DFT results

Compound & Space group & Case & Theory & Theoretical energy gap [eV] \\
\hline
CsKO2Cl & Cm & - & HSE06 & 0.00 \\
Rb2AuCl & R-3m & - & DD-RSH-CAM & 4.17 \\
trigonal Cl6Mo & P-31m & at a pressure of 0.5 GPa & HSE06+D3 & 1.91 \\
rhombohedral AsPS6Ti & R3 & - & SCAN0 & 3.12 \\